Calculated properties

- SrTe2 (100) (space group No. 140), thickness t = 10.4 Å: mBEEF ionization potential (IP) 5.2 eV
- SnV7 (100) (space group No. 139), thickness t = 10.6 Å: GGA-PBEsol density of states N(E) averaged over approximately EF ± 0.2 eV 1.395 states/eV per atom
- AlPd2Ba (100) (space group No. 59), thickness t = 8.6 Å: PET-MAD-S 1.6 (machine-learned potential) E_surf 1.0 J m⁻²
- Ga2Pt2CaBa (11-20) (space group No. 164), thickness t = 4.4 Å: r2SCAN+D3(BJ) (remark: doubtful) density of states N(E) averaged over approximately EF ± 0.2 eV 0.247 states/eV per atom
- Ga8Te4Se3S (space group No. 1), point defect Bi_Se (site 2 of 3), 1 out of 6: HSE06+D3(BJ) (remark: doubtful: it includes the strain energy of another functional's geometry) substitution energy 2.3 eV
- RhCu2Se4 (space group No. 10), point defect N_i⁰, pure-element reservoirs, 28-atom supercell: HSE (remark: doubtful: it includes the strain energy of another functional's geometry) formation enthalpy 2.7 eV
- Al5Ti (space group No. 12): r²SCAN unit-cell parameter a 5.018 Å, unit-cell parameter b 8.487 Å, c lattice constant 4.840 Å
- Ru3Ta5 (space group No. 123), point defect Hf_Ta (site 3 of 3), 1 out of 20: PET-OMat-S (machine-learned potential) substitution energy -0.5 eV
- Al2SiS (110) (space group No. 122), thickness t = 3.9 Å: r2SCAN+D4 CBM depth below vacuum 3.7 eV
- TaAlCaO5 (space group No. 15), point defect Ge_Al, 1 out of 4: r²SCAN total spin moment ms of the cell 0.999 μ_B, highest spin magnetic moment among all atomic sites 0.202 μ_B
- WSnAl2O8 (space group No. 8), point defect V_Al⁰ (site 2 of 2), supercell of 36 atoms: HSE theoretical width of the largest electronic gap close to EF 2.587 eV, theoretical energy gap between occupied and unoccupied states 0.264 eV, total spin moment ms of the cell 3 μ_B, highest spin magnetic moment among all atomic sites 0.673 μ_B
- AuSr2Ge3 (space group No. 69), point defect Pb_Ge (site 2 of 2), 1 out of 12: HSE density of states N(E) averaged over approximately EF ± 0.4 eV 0.180 states/eV per atom
- cotunnite HfO2 (space group Pnma), Cu substituting for Hf, 25% Cu: CAM-B3LYP (remark: doubtful: the moment doesn't fit the electron count, so bands are partly filled on this k-mesh) theoretical width of the largest electronic gap close to EF 3.520 eV, theoretical energy gap between occupied and unoccupied states 0.000 eV, total spin moment ms of the cell 1.25 μ_B, highest spin magnetic moment among all atomic sites 0.794 μ_B; vs lab value: undoped HfO2 (phase not stated): band gap = 5.8 eV
- ZnNi4Sc5 (101) (space group No. 123), thickness t = 12.4 Å: HSE theoretical E_gap 0.0 eV
- Cu4Si (110) (space group No. 87), thickness t = 7.9 Å: rev-vdW-DF2 (remark: doubtful: it includes the strain energy of another functional's geometry) E_surf 1.8 J m⁻²
- Zr4HfCN4 (010) (space group No. 44), thickness t = 6.8 Å: r²SCAN (remark: doubtful) density of states N(E) averaged over approximately EF ± 0.2 eV 0.219 states/eV per atom
- SnNi3 (space group No. 194), point defect Fe_Sn, 1 out of 6: GGA-PBEsol substitution energy 1.2 eV
- NiPdCo5Fe7 (space group No. 99): GGA-PBEsol density of states N(E) averaged over approximately EF ± 0.4 eV 0.921 states/eV per atom, DOS spin polarization near EF -62.73 %, Hill shear modulus 70.06 GPa, E_Hill 189.2 GPa, elastic modulus C11 281.2 GPa, elastic modulus C12 144.5 GPa
- Nb2TaN3 (space group No. 164), point defect V_Ta⁰, supercell of 48 atoms: r2SCAN+SOC density of states N(E) averaged over approximately EF ± 0.4 eV 0.211 states/eV per atom
- ordered Ta0.5Nb0.5C (space group No. 129): HSE density of states N(E) averaged over approximately EF ± 0.4 eV 0.271 states/eV per atom
- Ag6SiSO8 (space group No. 141), point defect Au_Ag (4-fold site), 1 out of 12: r²SCAN (remark: doubtful: the k-points may have missed a band edge, or a crossing of bands) theoretical energy gap between occupied and unoccupied states 0.099 eV
- PdPtCo2 (110) (space group No. 123), thickness t = 9.3 Å: r²SCAN magnetization M 1.2 Bohr magnetons per atom
- ordered PtGe0.5Si0.5 (100) (space group No. 51), thickness t = 7.3 Å: GGA-PBEsol vacuum work function 5.0 eV
- AlCoIrHf (space group No. 216), point defect V_Al⁰, pure-element reservoirs, 32-atom supercell: GGA-PBEsol formation enthalpy 3.4 eV